First-principles data

## LiNi3Si (space group R3m)
DFT-r2SCAN results
volume: 10.3 Å³/atom